Formula; System; Theory; Remark; Quadrupole coupling C_Q of ¹⁷O [MHz]
amorphous InGaZnO4; "O atom (bonded to 2 Ga and 2 Zn; 3.59 Å from the defect) at interstitial H (charge -1; as a hydroxyl; nearest metals Zn at 2.3 Å, Ga at 2.5 Å, Zn at 2.8 Å, Ga at 2.9 Å and Ga at 3.2 Å)"; LAK on r2SCAN geometries; "such values missed their lab check; a learned potential made the glass; it may ionize in a larger cell; metals trap two of the electrons, and in HSE06 such forms are almost never as stable as charge +1; includes a lasting rearrangement of the glass"; -2.65